Computed values

- GaInO<sub>4</sub>Zn in P2/m, Mn on the Ga site (MnGa), Ga and Zn ordered in rows, charge +2, spin 1, about Cs symmetry, nucleus: O with 1 Mn at 1.82 Å and 3 In at 2.27 to 2.34 Å, 1.82 Å from the atom with the most spin: HSE06 isotropic ¹⁷O hyperfine coupling a -1.02 MHz, axial ¹⁷O hyperfine coupling b (A∥ = a + 2b) 4.85 MHz, quadrupole coupling eQVzz/h of ¹⁷O -4.71 MHz, field-gradient asymmetry η 0.02, net spin on the atom (in its Voronoi cell) 0.011 electrons, net p spin on the atom (in its PAW sphere) -0.002 electrons